crystal, space group, system, theory, remark, substitutional energy [eV]
Cs2PbGeBr6, I4/mmm, "I substituting for Br, 1 in 18", DFT (r2SCAN), -, 0.5
Al3NiPt2, P-4m2, "Ga-for-Pt substitution, 1-in-8 replacement", DFT-PBEsol, -, 1.8
stannite Ag2CdS4Sn, -, "P-for-S substitution, 1-in-16 replacement", hybrid DFT (HSE06), doubtful: it includes the strain energy of another functional's geometry, 1.9
HfPd9Zn2, P4/mmm, "Ga substituting for Zn, 1 in 4", DFT-PBEsol, -, -0.8
B2GaIr5Mg2, P4/mbm, "In-for-Ga substitution, 1-in-4 replacement", mBEEF, doubtful: it includes the strain energy of another functional's geometry, 1.7
HfSi2Ta2W, Fmm2, "Ge-for-Si substitution, 1-in-12 replacement", PET-OMAD-S (machine-learned potential), -, 0.7
In2Sc3Te6, C2/m, "Cd-for-In substitution, 1-in-6 replacement", DFT-PBEsol, -, 0.2
MnSe6Ti2, C2/m, "vanadium-for-Ti substitution, 1-in-6 replacement", rVV10, -, 1.4
Cd6S5Se, P2/m, "P-for-S substitution (site 3 of 3), 1-in-10 replacement", AM05, doubtful: it includes the strain energy of another functional's geometry, 1.8
Mo4S2Se5Te, Pm, "Nb-for-Mo substitution (next to 2 S, 3 Se and 1 Te), 1-in-16 replacement", r²SCAN+D3(BJ), -, -0.7
wolframite-type scandium tantalate, -, "Ge-for-Sc substitution, 1-in-4 replacement", DFT (r2SCAN), -, 7.6
Zn2TiO4, P4322, "Co substituting for Zn (6-fold site), 1 in 8", vdW-DF2, doubtful: it includes the strain energy of another functional's geometry, 1.2
AsGa5In3P7, Pmm2, "Al-for-Ga substitution (site 4 of 5), 1-in-10 replacement", MACE-MPA-0 (machine-learned potential), -, -0.4
Mo3Se7TeV, Cm, "As-for-Se substitution (site 3 of 5), 1-in-28 replacement", DFT (LDA), doubtful: it includes the strain energy of another functional's geometry, 1.3
Ti5Sn3, P63/mcm, "Mn substituting for Sn, 1 in 12", DFT-PBEsol, -, 1.3
In4Pt3, R-3m, "Mg-for-In substitution (7-fold site), 1-in-16 replacement", DFT-PBEsol, -, -0.3